−1.5% strained Pd3Ag/Ru(0001) surface at 120 °C | RPBE | mean d-band energy -2.26 eV | energy change of the most favourable swap with the second atomic layer 1.84 eV